amorphous HfO₂ with a surface OH density of 6.7 nm⁻², surface O atom (bonded to H, and to C of the adsorbate; donating an H bond to O; 0.5 Å above the adsorbate-free surface's top heavy atom) beside reacted CO2 (turned into CHO3 (with OH from the slab, on Hf)), adsorbate coverage of 0.84 per nm²
functional: r2SCAN ΔSCF on r2SCAN+rVV10 geometries
remark: its lab check passed, but had no case like this; one small patch, and a learned potential made the glass; other products may be lower
E_B(O 1s) (adsorbate-free surface E_vac = 0, calibrated to one experimental line): 537.30 eV
O 1s CLS relative to the substrate component: 2.96 eV
initial-state contribution to the O 1s core-level shift relative to the substrate peak: 1.25 eV
final-state contribution to the O 1s core-level shift relative to the substrate peak: 1.71 eV